Computed values

crystal	case	method	remark	defect formation energy in charge state 0 [eV]
an O vacancy near the interface of amorphous HfO2 on amorphous InGaZn4O7	2.0 Å into the amorphous InGaZn4O7 from interface 2, at a site bonded to 1 Ga + 1 In + 2 Zn, Fermi level at the VBM of amorphous InGaZn4O7, against O2 molecules	r2SCAN	one site in one model; includes a wider rearrangement of the stack; not checked against measurements	3.87